the gas-phase dissociative electron attachment e⁻ + Ru(EtCp)Me(CO) → RuMe(CO)⁻ + EtCp; r2SCAN-D4//ωB97X-D3(BJ) (remark: not checked against measurements; a ground state's spin is unsure); thermodynamic energy threshold E_thr at 0 K: 2.49 eV
SiH(ads) → H(ads) + Si(ads) on Mo(110) at 10.7 nm⁻² F precoverage, A = 1.12 nm²; optB88-vdW//rev-vdW-DF2 (remark: not checked against measurements; the layer rearranges into a higher form than its reference, and a lower one may exist; the layer has a lower arrangement that the search missed); energy change of the surface reaction, each species adsorbed on its own: -0.13 eV
amorphous InGaZnO4 of low density (5.53 g/cm³), Zn atom (neighbours O at 1.88, 1.91 and 2.00 Å; nearest metal Zn at 3.10 Å; 2.26 Å from the defect) at an O vacancy (charge +2; the missing O was bonded to 1 Ga and 2 Zn; nearest metals Zn at 2.3 Å, Ga at 2.3 Å, Ga at 3.0 Å, Zn at 3.2 Å and Ga at 3.8 Å); LAK on r2SCAN geometries (remark: such values missed their lab check; a learned potential made the glass; includes a lasting rearrangement of the glass); nuclear quadrupole coupling constant C_Q of ⁶⁷Zn: 44.8 MHz; electric-field-gradient (EFG) asymmetry η: 0.76
HCl adsorbed on Si(111), with one H on each top Si atom, coverage 0.87 per nm², intact; RPBE-D3//r2SCAN+rVV10 (remark: not checked against measurements); adsorption energy E_ads (negative = exothermic): -0.14 eV